{"formula": "CH adsorbed on Al/Co-terminated CoAl(110) precovered with 14.3 Al per nm²", "case": "0.91 nm² cell", "xc": "rev-vdW-DF2", "remark": "this method missed its lab check on clean surfaces; the surface itself rearranges", "formation energy (against CH4(g) and H2(g)) [eV]": 0.81, "change in adsorption energy from the clean surface (positive if weaker) [eV]": -0.07}